First-principles data

compound  space group  method  E_f [eV atom⁻¹]
ZnTa₁₅Si₆N₂₄  P6̄2m  r2SCAN  -1.21